DFT results

With DFT (PBEsol), we obtain for Rb₂CdTiO₄ (I-4) a lowest optical phonon at the zone centre (negative if imaginary) of 57.89 cm⁻¹, a mean electronic relative permittivity of 3.437, a long-wavelength refractive index (mean over directions) of 1.854 and a birefringence (extraordinary less ordinary index) of -0.045.
Calculations on RbCrSnSe₄ (P1) with DFT (r2SCAN) yield a calculated band gap of 0.3 eV.
Calculations on SmIr₃B (Pm-3m) with PBEsol+U+SOC yield a density of states within about 0.2 eV of the Fermi level of 0.522 states/eV per atom, a largest spin moment on one atom of 4.919 μB and a largest orbital moment on one atom, in size of 1.943 μB.
Calculations on Mn2S3 (R-3c) with DFT (r2SCAN) yield a volume of 17 Å³ per atom.